[r2SCAN-D4//ωB97X-D3(BJ)] BBr2BBr + Br⁺ + 2e⁻ channel in the electron ionization of gas-phase B2Br4, parent molecule: diboron tetrabromide (remark: not checked against measurements): thermodynamic energy threshold E_thr at 0 K = 15.61 eV
[B2GP-PLYP-D3(BJ)//ωB97X-D3(BJ)] ion-pair production in the gas phase (e + CoF(OH) → Co(OH)⁺ + F⁻ + e) (remark: not checked against measurements; an electronic state is unsure): thermodynamic energy threshold E_thr at 0 K = 9.99 eV